Computed values

r2SCAN+rVV10 predicts that a shorted capacitor of polar (Pca21) Hf0.5Zr0.5O2 (001) between O-ended RuO2(100) electrodes (10 cation planes thick, ordered alloy, rutile RuO2 strained to fit the film, abrupt single-domain model, polarization counted from cubic fluorite, at the interface that the polarization points away from) (remark: not checked against measurements; the film reconstructed here) has an areal density of contacts from the film's Hf to the electrode's Ru of 6.3 per nm², a shortest length of contacts from the film's Hf to the electrode's Ru of 3.06 Å and a mean length of contacts from the film's Hf to the electrode's Ru of 3.21 Å.